First-principles data

formula	space group	theory	remark	result
C12H15Cl2NO4	P-1	HSE06	-	calculated lowest direct bandgap 4.84 eV; calculated band gap in the presence of spin-orbit coupling 4.84 eV
C$_{20}$H$_{10}$Br$_{2}$N$_{2}$	C2/c, monoclinic	HSE06	-	calculated lowest direct bandgap 2.35 eV; calculated band gap in the presence of spin-orbit coupling 2.35 eV
Pr6Ti2O6S7	P21/m	r²SCAN	4f levels left out	calculated lowest direct bandgap 1.47 eV
AgCl$_{4}$Sc	C2/m, monoclinic	HSE06	-	calculated lowest direct bandgap 3.14 eV; calculated band gap in the presence of spin-orbit coupling 3.12 eV
MoSe$_{2}$Te$_{6}$W$_{3}$	P$\bar{6}$m2, hexagonal	HSE06	-	calculated lowest direct bandgap 0.63 eV; calculated band gap in the presence of spin-orbit coupling 0.29 eV; calculated E$_{g}$^dir (with SOC) 0.29 eV
barium orthogermanate (Ba$_{2}$GeO$_{4}$)	P2$_{1}$/c, monoclinic	HSE06	-	calculated lowest direct bandgap 5.90 eV; calculated band gap in the presence of spin-orbit coupling 5.83 eV
Sr$_{2}$CoCmO$_{6}$	P$\bar{1}$, triclinic	HSE06	-	calculated lowest direct bandgap 1.35 eV
BaCaSiO<sub>4</sub>	P2<sub>1</sub>/m	HSE06	-	calculated lowest direct bandgap 6.24 eV; calculated band gap in the presence of spin-orbit coupling 6.25 eV
Ba$_{3}$O$_{2}$P$_{2}$S$_{6}$	P$\bar{3}$m1, trigonal	HSE06	-	calculated lowest direct bandgap 3.06 eV; calculated band gap in the presence of spin-orbit coupling 3.06 eV
BaCe2ZnN4	Cmcm	HSE06	-	calculated lowest direct bandgap 2.35 eV; calculated band gap in the presence of spin-orbit coupling 2.10 eV
Cr$_{2}$O$_{8}$PaSr	I$\bar{4}$m2, tetragonal	HSE06	-	calculated lowest direct bandgap 2.11 eV; calculated band gap in the presence of spin-orbit coupling 2.04 eV
CsH$_{5}$O$_{12}$P$_{3}$Re	P$\bar{1}$, triclinic	HSE06	-	calculated lowest direct bandgap 3.34 eV